Simulation summary

| Formula | Symmetry | Case | Theory | Remark | Result |
|---|---|---|---|---|---|
| free-standing (001) slab of monoclinic (P21/c) HfO2 with 6 cation layers | - | 2 × 1 lateral supercell, no passivation, Sc_Hf ×2 and V_O ×1 per 53 Å² cell, dopants in the outermost cation plane | PBEsol on r2SCAN+rVV10 geometries | the same calculation in r2SCAN+rVV10 missed its lab check | Sc dopant segregation energy from the center of the film (negative favors segregation) -0.905 eV per Sc |
| bare monoclinic HfO2(001) | - | F atom (in C5HF6O2; bonded to C; F-C 1.32 Å; one of 2 alike) of reacted hexafluoroacetylacetone (enol) (split into C5HF6O2 (on Hf and O) and H (on O)), coverage 0.95 per nm² | r2SCAN on r2SCAN+rVV10 geometries | the surface is metastable, as it has a lower form; other products may be lower | ground-state q_Bader(F) -0.67 e; Bader charge on core-ionised F, counting the hole's positive charge 0.06 e; Bader electron gain ΔN of the adsorbate in response to core ionization (overestimates the transferred charge) 0.18; max–min spread in initial-state F 1s chemical shifts among like atoms 0.10 eV |
| reaction Ir(hfac)(CO)2* → Ir(CO)2* + hfac* on Ir(111) precovered with 7.4 Si per nm² | - | 1.61 nm² cell, hfac: hexafluoroacetylacetonate | rev-vdW-DF2 | this method missed its lab check on clean surfaces' barriers; the surface itself rearranges; only an estimate, as no saddle converged | forward activation barrier from the adsorbed reactant 1.39 eV |
| BiSbTe3 | #10 | substitutional Co impurity at the Sb site (Co(Sb)), ordered alloy | r2SCAN+rVV10 with HSE06 band edges | an unsure finite-size correction; a charge may not be stable; this method missed its lab check on levels | zero-phonon energy for hole capture at a centre of charge -2 0.42 eV; dFC (hole capture, initial charge state -2) 0.09 eV; emission linewidth at room temperature for hole capture by the -2 charge state 0.16 eV |
| rutile SnO2 | P42/mnm | Ru migration by the interstitial mechanism, path: the lowest for long-range travel, charge +2 | GGA-PBEsol | a change of spin could lower the barrier; not checked against measurements | diffusion barrier 1.84 eV |
| Mo(110) without adsorbates | - | one impact of a neutral 25 eV Kr atom, 0 K slab, normal-incidence trajectory whose line lies 0.87 Å from one Mo at the top and 0.84 Å from another Mo 2.1 Å under the top, taken at the projectile's force maximum | RPBE on r2SCAN geometries | not checked against measurements; one trajectory, not a mean | potential energy change ΔE_pot from the resting slab and far-off projectile 13.04 eV |
| MgO | #225 | substitutional B impurity at the Mg site next to a Mg vacancy defect (B(Mg)–Vac(Mg)), charge -1, atom: B with 3 O at 1.39 to 1.46 Å and 2 Mg at 2.39 Å, part of the defect | r2SCAN ΔSCF | such values missed their lab check, which had only other elements | B 1s BE shift referenced to the boron-on-magnesium defect with charge +1 -1.22 eV; initial-state term of ΔEB(B 1s) (reference: B on the Mg site, defect charge +1) -1.28 eV; core-hole screening contribution to the B 1s binding-energy shift with respect to substitutional B_Mg with charge +1 0.06 eV |
| wurtzite AlN with Zn on 4.17% of the cation sites and Ge on 4.17% of the cation sites | - | stress-free, one quasi-random Al44Zn2Ge2N48 cell, lowest unconstrained path found for polarization reversal in 48 formula units | r2SCAN+rVV10 | not checked against measurements | energy barrier for polarization reversal 94.1 meV per formula unit |
| the reaction SiHCl3* → SiHCl2* + Cl* on Si/Ti-terminated Ti5Si3(0001) | - | - | optB88-vdW//rev-vdW-DF2 | the same calculation in rev-vdW-DF2 missed its lab check; the program warned about an electronic state; the saddle has no imaginary mode on a rigid slab; the barrier may be too low, as DFT didn't follow the whole path; it probably has a faster way to split | forward activation barrier from the adsorbed reactant 0.02 eV |
| wurtzite ZnO | #186 | substitutional Pt impurity at the Zn site (Pt(Zn)), ground-state structure at each charge state q | r²SCAN | not checked against measurements | relaxation volume of the defect with charge +1, electron chemical potential at the VBM 9.2 Å3; relaxation volume in charge state +1 with the Fermi level at the conduction band minimum 10.8 Å3; biaxial strain coefficient of the formation energy ((001) plane, tensile strain positive) in charge state +1, Fermi energy at the valence-band maximum -189 meV/%; strain derivative of the defect formation energy for uniaxial stress along [100] (tensile strain positive), charge state +1, EF at the VBM, minimum over defect orientations -116 meV/%; formation energy change per unit tensile strain under [100] uniaxial stress, highest value over orientations, q = +1, EF at the valence band maximum -17 meV/% |
| Si dangling bond (backed by three N) after Br addition, near the SiO2/Si3N4 interface | - | z = 6.8 Å into amorphous Si3N4, with z = 0 at interface 1 | HSE | one site in one model; a metastable level; a lower structure may be missing; the passivant doesn't stay bonded at the defect; the defect moves or rebonds away from this site; a nearby site is lower; a lower state of another sort isn't counted; its rebonding leaves an atom further out short of a bond; this method missed its lab check | (+2/+1) charge transition level above the VBM of amorphous Si3N4 1.24 eV |
| beta-Ga2O3 | - | substitutional Mg impurity at the Ga site next to a Ga vacancy defect (Mg(Ga)–Vac(Ga)), on Ga bonded to 4 O at 1.84 Å on average and Ga bonded to 6 O at 2.00 Å on average, magnetization 2 μB per cell at charge -2 and 1 μB per cell at charge -3, not the lowest-energy form at charge -3 | HISS | the pair isn't bound at some charges; its two charges lie on unlike sites; such values missed their lab check | relaxation energy in charge state -2, from the equilibrium geometry of charge state -3 1.40 eV; electron–phonon coupling strength (Huang–Rhys factor) in charge state -2, from the geometry of charge state -3 33; effective phonon energy ħΩ in charge state -2, along the -2/-3 configuration coordinate 38 meV; relaxation energy in charge state -3, from the equilibrium geometry of charge state -2 1.43 eV; electron–phonon coupling strength (Huang–Rhys factor) in charge state -3, from the geometry of charge state -2 31; effective phonon energy ħΩ in charge state -3, along the -2/-3 configuration coordinate 41 meV |
| In-Zn-O in the amorphous phase (In:Zn at. ratio 5:1) | - | O atom (bonded to 2 In and 1 Zn; 3.63 Å from the defect) at an O vacancy holding one H (charge +1; as H on metal; the missing O was bonded to 4 In; nearest metals In at 2.0 Å, In at 2.4 Å, In at 2.5 Å, In at 2.7 Å and Zn at 3.1 Å) | HSE06 on r2SCAN geometries | such values missed their lab check; a learned potential made the glass | NQCC C_Q for ¹⁷O 5.38 MHz |
| α-quartz-type SiO2(10-10) with a vicinal silanol density of 7.6 per nm² | - | Cl atom (bonded to Hf; 4.6 Å above the adsorbate-free surface's top heavy atom) of intact adsorbed HfCl4, coverage 0.76 × 10¹⁴ cm⁻² | r2SCAN+rVV10 | - | interatomic distance between bonded Cl and Hf atoms 2.32 Å |
| Al(CH3CH(CH2)CH3)2(iPr-amd) adsorbed on Al-terminated Ni2Al3(10-11) | - | iPr-amd: N,N'-diisopropylacetamidinate | r2SCAN+rVV10//rev-vdW-DF2 | the same calculation in rev-vdW-DF2 missed its lab check on binding energies; some starts fell apart, so it may be short-lived | free energy of adsorption with harmonic vibrational contributions at 200 °C and 10 Pa -0.01 eV; free energy of adsorption with harmonic vibrational contributions at 300 °C and 10 Pa 0.36 eV; free energy of adsorption with harmonic vibrational contributions at 400 °C and 10 Pa 0.72 eV |
| In-Zn-O in the amorphous phase (In:Zn at. ratio 1:3) | - | Zn atom (bonded to 5 O; 3.69 Å from the defect) at an O vacancy (charge 0; the missing O was bonded to 1 In and 3 Zn; nearest metals In at 1.7 Å, Zn at 1.8 Å, Zn at 2.1 Å, Zn at 2.5 Å and In at 3.3 Å) | r²SCAN | such values missed their lab check; a learned potential made the glass; it may ionize in a larger cell | ⁶⁷Zn quadrupolar coupling constant C_Q 11.5 MHz; quadrupolar asymmetry parameter ηQ 0.80 |
| unsupported (100) nanosheet comprising 6 cationic layers of orthorhombic Pca21-HfO2 | - | neodymium substituted for hafnium in the second cation layer, 2 Nd and 1 oxygen vacancy per 51 Å² (1×2) cell, bare surfaces, polar axis along c | PBEsol on r2SCAN+rVV10 geometries | the same calculation in r2SCAN+rVV10 missed its lab check; the doped film is only metastable; the doped film is only metastable with the dopants in the middle; includes a rearrangement of a face with the dopants in the middle | E_seg, energy with the dopants at the segregated site minus that with them at the film center -0.231 eV per Nd |
| isolated Mn adatom on strained Rh(111) (in-plane εxx = εyy = −1.5%) | - | - | transition-state theory on RPBE with PBEsol's prefactor | not checked against measurements; only a scale, as the barrier is under 3 kT | single-path hopping rate in the most favourable direction at 250 °C 2.1e+11 s⁻¹; single-path hopping rate in the most favourable direction at 400 °C 3.5e+11 s⁻¹ |
| wurtzite AlN | #186 | substitutional Ge impurity at the Al site next to a substitutional Zn impurity at the Al site (Ge(Al)–Zn(Al)), charge +1, spin 1/2, about C1 symmetry, nucleus: Al with 4 N at 1.86 to 1.90 Å, 1.9 Å from the atom with the most spin | r2SCAN on HSE06 geometries | the isotropic part lacks core polarization | isotropic component of the aluminum-27 hyperfine interaction -22.3 MHz; ²⁷Al dipolar hyperfine coupling b (A∥ = a_iso + 2b) 0.86 MHz |
| aqueous oxidation of the Si-P bond of SiH2(OH)-PH2 (a cluster model of phosphorus-doped silicon) by H2SO5 | - | 3 extra explicit H2O, preassociated etchant at 1 mol/L, multistep oxidation | PBE0-D3(BJ)/SMD//B3LYP-D4 | this method missed its lab check | G(reactant complex) − G(separated reactants) at 25 °C 12.3 kJ/mol; Gibbs energy of the first transition state relative to the separated reactants (P-O forms, O-O breaks and H transfer, 25 °C) 65.0 kJ/mol; Gibbs energy of the first intermediate relative to the separated reactants (with the bond whole after the oxidant has split, 25 °C) -317.1 kJ/mol; Gibbs energy of the second intermediate relative to the separated reactants (with the bond whole after the oxidant has split, 25 °C) -334.1 kJ/mol; Gibbs free energy change from the separate reactants to transition state 3 (forming the Si–O bond and transferring H) at 25 °C -318.2 kJ/mol; Gibbs energy of the third intermediate relative to the separated reactants (adduct after the oxidant has split, 25 °C) -337.7 kJ/mol |
| amorphous In-Ga-Zn-O (In:Ga:Zn = 2:1:1) | - | Zn atom (bonded to 4 O; 3.20 Å from the defect) at an O vacancy holding one H (charge -1; as H on metal; the missing O was bonded to 2 In and 1 Ga; nearest metals In at 2.0 Å, In at 2.1 Å, Ga at 2.1 Å, Zn at 2.7 Å and Zn at 3.2 Å) | r²SCAN | such values missed their lab check; a learned potential made the glass; it may ionize in a larger cell; metals trap two of the electrons, and in HSE06 such forms are almost never as stable as charge +1 | ⁶⁷Zn quadrupolar coupling constant C_Q 34.4 MHz; quadrupolar asymmetry parameter ηQ 0.16 |
| zinc blende Si0.5Ge0.5 | #216 | substitutional Fe impurity at the Si site (Fe(Si)), an ordered alloy, charge -1, spin 5/2, about Td symmetry, nucleus: Si with 4 Ge at 2.39 to 2.40 Å, 7.85 Å from the atom with the most spin, mean of 12 alike | HSE | the ground state is unsure; the isotropic part lacks core polarization | isotropic HFCC of ²⁹Si -1.01 MHz; anisotropic ²⁹Si hyperfine constant b (A∥ = a + 2b) -0.23 MHz |
| the reaction SiF3CH3* → SiF2CH3* + F* on Pt(111) | - | - | rev-vdW-DF2 | - | Si-F bond length in the transition state (breaking bond) 2.08 Å; TS imaginary mode frequency with a frozen slab (absolute value) 110 1/cm; net QTAIM charge on the adsorbate in the transition state -0.07 e; ΔZPE‡ (forward) -0.04 eV |
| rhombohedral TiBaO3 | #160 | substitutional N impurity at the O site (N(O)) | r2SCAN with HSE06 band edges | a charge may not be stable; such peaks were too low in GaN; this method missed its lab check on levels | peak photon energy emitted if electron capture by the 0 charge state is radiative 1.18 eV |